Calculated properties

formula & space group & method & remark & result \\
\hline
orthorhombic Nb$_5$Rh & Cmmm & r2SCAN & - & volume 17.2 A^3/atom \\
tetragonal NaCuIn$_2$Te$_4$ & I$\bar{4}$ & r2SCAN+rVV10 & - & E(VB) − E(VB−1) 0.00 eV \\
tetragonal SrLa$_2$ZnO$_5$ & I4/mcm & r2SCAN shifted to the HSE06 gap & - & refractive index perpendicular to the c axis at 589 nm 2.06; refractive index along the c axis at 589 nm 2.03 \\
trigonal Rb$_3$Gd(BO$_3$)$_2$ & P$\bar{3}$m1 & r2SCAN & - & bulk modulus B 49 GPa \\
orthorhombic WNiB & Pnma & r2SCAN & - & closest Ni–B contact distance 2.10 Å; closest W–B contact distance 2.37 Å \\
triclinic C$_{15}$H$_{19}$ClO$_3$ & P$\bar{1}$ & r2SCAN+rVV10 & - & volume 9.3 A^3/atom \\
monoclinic LiTl$_2$LaCl$_6$ & P2$_1$/c & r2SCAN+rVV10 & - & number of electrons in occupied 6s states per Tl atom 2.0; Tl 6s-band center vs. VBM (occupied states) -2.74 eV; number of electrons in occupied 6p states per Tl atom 0.7; number of electrons in occupied 5d states per La atom 1.6; number of electrons in occupied 4f states per La atom 0.2; La 4f-band center vs. VBM (occupied states) -1.28 eV \\
TaNb3(PO4)6 & R3 & r2SCAN & - & volume 14.4 A^3/atom \\
rhombohedral V$_4$CH$_3$ & R$\bar{3}$m & r2SCAN & - & ΔE$_f$ -0.34 eV/atom \\
monoclinic C$_{11}$H$_{10}$CrO$_3$ & P2$_1$/m & r2SCAN+rVV10 & - & bulk modulus B 11 GPa \\
monoclinic NaIn(AsO$_4$)F & C2/c & r2SCAN & - & closest As–O contact distance 1.69 Å; closest In–F contact distance 2.11 Å; closest Na–F contact distance 2.20 Å \\
monoclinic NaSm$_2$IrO$_6$ & P2$_1$/c & r2SCAN & 4f levels left out & energy above the ground-state hull 5 meV atom⁻¹; crystal density 8.06 g/cc; total mag. moment w/o 4f contribution 0.00 μB per formula unit; ΔH$_f$ (incl. SOC) -2.496 eV/atom \\